Calculated properties

r²SCAN gives Ta2Fe3Rh (space group P6_3/mmc) a mean Bader charge (Ta) of 0.94 e, a mean Bader charge (Fe) of -0.19 e and a mean Bader charge (Rh) of -1.32 e.